| Crystal | Case | Method | Remark | Segregation energy of Ca from the film's middle, negative if favorable [eV per Ca] |
|---|---|---|---|---|
| free-standing (001) slab of polar orthorhombic (Pca21) Hf₀.₅Zr₀.₅O₂ with 6 cation layers | polar along c, Hf and Zr alternating plane by plane, 1×2 supercell, 2 OH⁻ added to the positive end and 2 H⁺ added to the negative end of the polarization, 1 Ca replacing Hf and 1 missing O per 53 Å² cell, dopants placed in the outermost cation layer at the negative end | PBEsol on r2SCAN+rVV10 geometries | the same calculation in r2SCAN+rVV10 missed its lab check; includes a rearrangement of a face with the dopants in the middle | -0.986 |
| a free-standing (101) film of 6 cation layers cut from tetragonal (P42/nmc) ZrO2 | indexed on a 3.6 × 3.6 × 5.2 Å cell, bare, doped with 1 Ca for Zr and 1 O vacancy per 45 Å² cell, dopants in the outermost cation layer | r2SCAN+rVV10 | this method missed its lab check; the doped film is only metastable with the dopants in the middle; includes a rearrangement of a face with the dopants in the middle | -1.540 |